Computed values

compound & space group & method & formation energy [eV per atom] \\
\hline
Na2Ga2SeS2 & C2/m & DFT (r2SCAN) & -1.07 \\
Hf2ZrNi2Pd2Sb4 & Pm & DFT (r2SCAN) & -0.61 \\
BaGeS3 & P2_1/c & r2SCAN+rVV10 & -1.32 \\
Ca2Pd4Sn3 & Cmce & DFT (r2SCAN) & -0.74 \\
SrPdCr2O8 & P-3 & DFT (r2SCAN) & -1.88 \\
K6IBr5 & C2/m & r2SCAN+rVV10 & -1.93 \\
Pa4VO10 & R-3m & DFT (r2SCAN) & -3.59 \\
Ba2SnS4 & Ama2 & r2SCAN+rVV10 & -1.69 \\
YAl11 & I4_1/amd & DFT (r2SCAN) & -0.06 \\
CaZnCl4 & I41/a & DFT (r2SCAN) & -2.05 \\
PbAu2F8 & I422 & DFT (r2SCAN) & -1.62 \\
NaGaGeO4 & I-4 & DFT (r2SCAN) & -1.97 \\
NaTl2PbBr5 & Cmc2_1 & r2SCAN+rVV10 & -1.15 \\
RbTlBr2 & P4/mmm & r2SCAN+rVV10 & -1.47 \\
SrLa3Au4 & P4/mmm & DFT (r2SCAN) & -0.82 \\
WRu5Si4 & P4/mmm & DFT (r2SCAN) & -0.54 \\
CuPdPtS4 & Imma & DFT (r2SCAN) & -0.38 \\
Sc2MgCSb & P4/mmm & DFT (r2SCAN) & -0.73 \\
Cs3AgF5 & P4/mbm & DFT (r2SCAN) & -2.40 \\
LaRuIn5 & P4/mmm & DFT (r2SCAN) & -0.43 \\
Pd6Zn2P & P-62m & DFT (r2SCAN) & -0.47 \\
MgRu5Ga6 & Immm & DFT (r2SCAN) & -0.35 \\
BaTmF5 & C2/c & DFT (r2SCAN) & -4.43 \\
La2PdPtZn & P2_1/m & DFT (r2SCAN) & -0.87 \\
ScNiGaN & P4/nmm & DFT (r2SCAN) & -0.93 \\
Sr2MgAg4Sn3 & P-4m2 & DFT (r2SCAN) & -0.37 \\
Pb4TeBr6 & Cm & r2SCAN+rVV10 & -0.93 \\
LiTlPbI4 & P21/m & r2SCAN+rVV10 & -0.87 \\
TaMn3 & R-3m & DFT (r2SCAN) & 0.07 \\
La3Rh2Si4 & C2/m & DFT (r2SCAN) & -0.96 \\
YPa4S5 & I4/m & DFT (r2SCAN) & -1.83 \\
LuBiCd2O6 & R-3 & DFT (r2SCAN) & -1.81 \\